According to DFT-LDA, Ti3HfN4 (Cmmm) has a density of states within about 0.2 eV of the Fermi level of 0.406 states/eV per atom.
According to optB88-vdW, VMoS2Se2 (P-6m2) has a density of states within about 0.2 eV of the Fermi level of 0.390 states/eV per atom, a spin polarisation near the Fermi level of -48.31 % and a largest spin moment on one atom of 0.691 μB.
According to r²SCAN+SOC, V6BC3 (Amm2) has a density of states within about 0.2 eV of the Fermi level of 0.483 states/eV per atom.
At the GGA-PBEsol level, Fe2Co3PtNi2 (Pmmm) (-1% biaxial strain in the (001) plane) shows a calculated band gap of 0.0 eV.